monocation [La(HPO₄)(H₂O)₈]⁺ in water solution, capped square antiprismatic, singlet, ligand bound by 1 phosphoryl O, protonated at phosphoryl O; ligand, in any protonation state: phosphate | ωB97M-V/SMD//B3LYP-D4 with no outer waters | Wiberg bond order from La to the ligand's phosphoryl O: 0.36 | smallest La–O(water) Wiberg bond index (WBI): 0.21 | maximum La–OH₂ Wiberg bond index: 0.26